Computed values

Q: What does LAK on r2SCAN geometries give for an O atom (bonded to 1 In and 2 Ga; 3.76 Å from the defect) at an O vacancy (charge +2; the missing O was bonded to 1 In, 1 Ga and 1 Zn; nearest metals Zn at 2.0 Å, In at 2.3 Å, Ga at 2.9 Å, Zn at 3.2 Å and Ga at 3.3 Å) in InGaZnO₄ (amorphous, low density, 4.75 g/cm³) (remark: such values missed their lab check; a learned potential made the glass)?
A: The quadrupole coupling C_Q of ¹⁷O is 4.01 MHz.

Task: estimate the GGA-PBEsol result for P substituting for Co at the coincidence interface of Si-terminated CoSi2(111) with Ti(0001) (A = 0.86 nm² per solute, coincidence lattice of 7:12 surface meshes, azimuthal rotation 10.9°, Ti strained by -2.2% and -2.2%) (remark: the same calculation in r2SCAN missed its lab check; an idealized interface, with no sites tried inside the Ti; the partner has distorted; the fracture surfaces are metastable; the interface was relaxed in a higher electronic state; the conductor would break within itself first).
Answer: Rice-Wang change in the work of separation per solute atom (negative if embrittling) (solute on the Ti fracture surface) -1.68 eV

Q: What does harmonic transition-state theory on rev-vdW-DF2 give for the reaction Ni(CO)4* → Ni(CO)3* + CO* on Al/Ni-terminated NiAl(110) precovered with 22.4 Ni per nm² (0.94 nm² cell) (remark: this method missed its lab check on clean surfaces' barriers; may be too fast, as any rise to the separated fragments isn't counted)?
A: The log10 of the reaction probability per collision from the gas (300 °C) is 0.0.

Task: estimate the harmonic transition-state theory on r2SCAN+rVV10//rev-vdW-DF2 result for the surface reaction SiCl₃CH₃_ads → CH₃_ads + SiCl₃_ads at the Ni/Si-terminated (111) surface of NiSi (remark: the same calculation in rev-vdW-DF2 missed its lab check on barriers; only an estimate, as no saddle converged).
Answer: log10 of the forward rate constant in s⁻¹ (200 °C) -0.6, log10 of the forward rate constant in s⁻¹ (300 °C) 1.4, log10 of the forward rate constant in s⁻¹ (400 °C) 2.9, log10 of the backward rate constant in s⁻¹ (300 °C, per site at unit coverages) -10.2 and log10 of the reaction probability per collision from the gas (300 °C) -10.9

Q: What does B2GP-PLYP-D3(BJ)//ωB97X-D3(BJ) give for the gas-phase dissociative ionization e⁻ + AsCl2(NEt2) → AsCl2⁺ + NEt2 + 2 e⁻ (remark: not checked against measurements)?
A: The thermochemical threshold energy at 0 K is 11.20 eV.

Task: estimate the r2SCAN+rVV10 result for a perovskite SrTiO₃ supercell of 8 formula units with 1 Ti replaced by Ga and 1 H added interstitially (configuration: lowest-energy found, stress: none, space group: Pm, axes: pseudocubic (a ≤ b ≤ c)) (remark: not checked against measurements; its symmetry isn't settled).
Answer: lattice constant a 3.880 Å, lattice constant b 3.917 Å, lattice constant c 3.917 Å, volume per formula unit 59.54 Å³ and mean bond angle at the anions that join octahedra 171.6 degrees

Task: estimate the HSE result for the C_{Si}–Zn_{Si} center in silicon (Si) (charge -1, spin 1/2, about Cs symmetry, nucleus: Si with 4 Si at 2.36 to 2.38 Å, 3.9 Å from the atom with the most spin, mean of 2 alike).
Answer: net spin on the atom (in its Voronoi cell) 0.033 electrons, net s spin on the atom (in its PAW sphere) 0.002 electrons, net p spin on the atom (in its PAW sphere) 0.013 electrons and net d spin on the atom (in its PAW sphere) 0.001 electrons

Task: estimate the PBEsol on HSE06 geometries result for a Cl_{C} center in 4H-silicon carbide (4H polytype, charge +2, spin 1/2, on the hexagonal site of C, about Cs symmetry, nucleus: Si with 3 C at 1.83 Å, 1 Cl at 2.50 Å and 3 Si at 2.62 to 2.63 Å, with the most spin) (remark: the isotropic part lacks core polarization).
Answer: isotropic ²⁹Si hyperfine coupling a -91.4 MHz and axial ²⁹Si hyperfine coupling b (A∥ = a + 2b) -36.7 MHz

Task: estimate the GGA-PBEsol result for the band of the Si-O stretch of OH bonded to Si (mixed with the bend of OH bonded to Si; motion of the slab's own bonds; the higher in wavenumber of 2 such; one mode per cell) at the reacting site after the step O-H* + HfCl4 → O-HfCl3* + HCl on amorphous SiO₂ with 4.1 OH/nm² (slab model with a cell area of 1.5 nm²) (remark: not checked against measurements; one small patch, and a learned potential made the glass; the product may have lower forms; rough, from few k-points).
Answer: infrared intensity (per cell, summed over both in-plane directions) 4.6 km/mol

Task: estimate the r2SCAN on r2SCAN+rVV10 geometries result for a vacuum-separated HfO₂ (010) slab containing 6 cation planes and constructed from the antipolar orthorhombic structure (space group Pbca) (bare slab, lateral cell dimensions optimized, areas based on the original cut, indices in the 10.0 × 5.2 × 5.0 Å basis) (remark: not checked against measurements).
Answer: surface energy (mean of both faces) 1.90 J/m2, energy relative to the bulk monoclinic (P21/c) phase 540.0 meV per cation, energy of the crystal that it was cut from relative to the bulk monoclinic (P21/c) phase 44.1 meV per cation and magnitude of the difference between its faces' vacuum levels 0.00 eV

Task: estimate the harmonic transition-state theory on optB88-vdW//rev-vdW-DF2 result for the reaction chd* → cyclo[CH2CHCHCHCHCH]* + H* on Ir(111) (chd: 1,3-cyclohexadiene) (remark: the same calculation in rev-vdW-DF2 missed its lab check on barriers).
Answer: log10 of the forward rate constant in s⁻¹ (200 °C) 8.2, log10 of the forward rate constant in s⁻¹ (300 °C) 9.0, log10 of the forward rate constant in s⁻¹ (400 °C) 9.6, log10 of the backward rate constant in s⁻¹ (300 °C, per site at unit coverages) 4.3 and log10 of the reaction probability per collision from the gas (300 °C) 0.0

Q: What does r2SCAN+rVV10 give for monoclinic Hf₀.₅Zr₀.₅O₂ (P21/c) alloyed with Y and Ta at 3.12% and 3.12% of the metal sites, respectively (zero external stress, random alloy modelled by one Hf₁₅Zr₁₅YTaO₆₄ SQS)?
A: The effective coordination number of Ta is 6.6, the mean bond length of Ta is 2.045 Å, the effective coordination number of O is 3.4 and the mean bond length of O is 2.134 Å.